SiC(CH3)(NCH3)2_ads → Me-amd_ads + Si_ads on the (0001) face of Co, Me-amd: N,N'-dimethylacetamidinate
functional: harmonic transition-state theory on RPBE//rev-vdW-DF2
remark: no saddle was found on the path
log10 of the forward rate coefficient in s⁻¹ at 200 °C: 13.0
log10 of the forward rate coefficient in s⁻¹ at 300 °C: 13.1
log10 of the forward rate coefficient in s⁻¹ at 400 °C: 13.1
lg(k_rev/s⁻¹) at 300 °C, site-normalised, unit coverages: 2.3

(2×2)-O_hcp/Ru(0001) at θ_O = 0.25, Si atom (bonded to 3 H and N, and to Ru of the surface) of intact adsorbed SiH3(NEt2), 0.99 nm⁻² coverage
functional: PBEsol ΔSCF on r²SCAN+rVV10 geometries
remark: its lab check passed, but had no case like this; at best metastable, as a reacted form is lower
Si 2p3/2 core-level binding energy (CLBE, Fermi-level reference, aligned to one measured peak): 100.44 eV